First-principles data

r2SCAN run on Ru2GeP (space group P2_1/c, No. 14) finished: 400–700 nm absorption cross section per volume of a sphere in water in the small-particle limit = 8.5 μm²/μm³, 700–1350 nm absorption cross section per volume of a sphere in water in the small-particle limit = 4.1 μm²/μm³
r2SCAN run on TiMnIrZn (space group F-43m, No. 216) finished: 400–700 nm absorption cross section per volume of a sphere in water in the small-particle limit = 9.5 μm²/μm³, 700–1350 nm absorption cross section per volume of a sphere in water in the small-particle limit = 4.7 μm²/μm³
r2SCAN run on MgCu5Ga2 (space group P4/mmm) finished: 400–700 nm absorption cross section per volume of a sphere in water in the small-particle limit = 20 μm²/μm³, 700–1350 nm absorption cross section per volume of a sphere in water in the small-particle limit = 1.8 μm²/μm³
r2SCAN run on Ni3InSnS2 (space group R-3m, No. 166) finished: 400–700 nm absorption cross section per volume of a sphere in water in the small-particle limit = 16 μm²/μm³, 700–1350 nm absorption cross section per volume of a sphere in water in the small-particle limit = 8.1 μm²/μm³
r2SCAN run on Ag4Au4Sn (space group I4/mmm, No. 139) finished: 400–700 nm absorption cross section per volume of a sphere in water in the small-particle limit = 26 μm²/μm³, 700–1350 nm absorption cross section per volume of a sphere in water in the small-particle limit = 2.1 μm²/μm³
r2SCAN run on WCo2Ni (space group P4/mmm) finished: 400–700 nm absorption cross section per volume of a sphere in water in the small-particle limit = 7.0 μm²/μm³, 700–1350 nm absorption cross section per volume of a sphere in water in the small-particle limit = 2.1 μm²/μm³
r2SCAN run on zircon-type EuCrO4 finished: 400–700 nm absorption cross section per volume of a sphere in water in the small-particle limit = 4.0 μm²/μm³, 700–1350 nm absorption cross section per volume of a sphere in water in the small-particle limit = 6.4 μm²/μm³
r2SCAN run on La2Ag3Au (space group Pmm2) finished: 400–700 nm absorption cross section per volume of a sphere in water in the small-particle limit = 36 μm²/μm³, 700–1350 nm absorption cross section per volume of a sphere in water in the small-particle limit = 3.8 μm²/μm³
r2SCAN run on Sr2AgGe (space group P2_1/m, No. 11) finished: 400–700 nm absorption cross section per volume of a sphere in water in the small-particle limit = 24 μm²/μm³, 700–1350 nm absorption cross section per volume of a sphere in water in the small-particle limit = 5.3 μm²/μm³
r²SCAN+rVV10 run on Y6Ge2Te3S (space group C2/m) finished: 400–700 nm absorption cross section per volume of a sphere in water in the small-particle limit = 15 μm²/μm³, 700–1350 nm absorption cross section per volume of a sphere in water in the small-particle limit = 8.5 μm²/μm³
r2SCAN run on Ho3WB7 (space group Cmcm, No. 63) finished: 400–700 nm absorption cross section per volume of a sphere in water in the small-particle limit = 13 μm²/μm³, 700–1350 nm absorption cross section per volume of a sphere in water in the small-particle limit = 6.5 μm²/μm³
r2SCAN run on LaAu7Zn5 (space group Imm2, No. 44) finished: 400–700 nm absorption cross section per volume of a sphere in water in the small-particle limit = 19 μm²/μm³, 700–1350 nm absorption cross section per volume of a sphere in water in the small-particle limit = 3.1 μm²/μm³